{"compound": "Na₄SbVAs₄", "space_group": "I222", "system": "(010) facet, 14.0 Å slab", "method": "DFT-PBE", "surface energy per unit area [J m-2]": 0.5}
{"compound": "wurtzite ZnO", "space_group": "P63mc", "system": "(10-10) surface, 8.4 Å film", "method": "DFT-PBEsol", "surface energy per unit area [J m-2]": 1.0}
{"compound": "Ga₂Al₂P₃As", "space_group": "R3m", "system": "(11-20) facet, 5.9 Å slab", "method": "PET-OMat-S (machine-learned potential)", "surface energy per unit area [J m-2]": 0.8}
{"compound": "FePd", "space_group": "R-3m", "system": "(10-10) surface, 6.2 Å film", "method": "MEAM (force field)", "surface energy per unit area [J m-2]": 2.0}
{"compound": "SnSi2", "space_group": "I41/amd", "system": "(110) surface, 5.2 Å film", "method": "DFT (LDA)", "surface energy per unit area [J m-2]": 1.1}
{"compound": "ilmenite CdSnO₃", "space_group": "R-3", "system": "(0001) facet, 5.0 Å slab", "method": "vdW-DF2", "remark": "doubtful: it includes the strain energy of another functional's geometry", "surface energy per unit area [J m-2]": 0.8}
{"compound": "BaZrO2", "space_group": "R3m", "system": "(11-20) surface, 5.6 Å film", "method": "DFT-PBE", "surface energy per unit area [J m-2]": 0.1}
{"compound": "Mn2BiAs", "space_group": "P-6m2", "system": "(11-20) surface, 5.7 Å film", "method": "MACE-MPA-0 (machine-learned potential)", "surface energy per unit area [J m-2]": 0.8}
{"compound": "Ni2Cu3", "space_group": "C2/m", "system": "(100) surface, 10.8 Å film", "method": "DFT (LDA)", "remark": "doubtful: it includes the strain energy of another functional's geometry", "surface energy per unit area [J m-2]": 2.6}
{"compound": "In2AlP3", "space_group": "P3m1", "system": "(11-20) surface, 4.1 Å film", "method": "PBEsol+D3", "remark": "doubtful: it includes the strain energy of another functional's geometry", "surface energy per unit area [J m-2]": 0.8}
{"compound": "PbZnS2", "space_group": "Cm", "system": "(010) surface, 3.7 Å film", "method": "DFT (LDA)", "remark": "doubtful: it includes the strain energy of another functional's geometry", "surface energy per unit area [J m-2]": 0.2}
{"compound": "TiWTe₈", "space_group": "P422", "system": "(100) facet, 19.3 Å slab", "method": "PET-MAD-S 1.6 (machine-learned potential)", "surface energy per unit area [J m-2]": 0.0}
{"compound": "CuGaAsBr", "space_group": "R3m", "system": "(11-20) facet, 8.1 Å slab", "method": "PBE+D4", "remark": "doubtful: it includes the strain energy of another functional's geometry", "surface energy per unit area [J m-2]": 0.5}
{"compound": "In₄AlP₂As₃", "space_group": "R3m", "system": "(11-20) facet, 6.4 Å slab", "method": "PBE+D3(BJ)", "remark": "doubtful: it includes the strain energy of another functional's geometry", "surface energy per unit area [J m-2]": 0.8}
{"compound": "NiIn2", "space_group": "I4/mcm", "system": "(101) surface, 8.4 Å film", "method": "DFT-PBEsol", "remark": "doubtful: it includes the strain energy of another functional's geometry", "surface energy per unit area [J m-2]": 1.0}
{"compound": "NbAs", "space_group": "I41md", "system": "(100) surface, 3.4 Å film", "method": "PET-OMAD-S (machine-learned potential)", "surface energy per unit area [J m-2]": 2.0}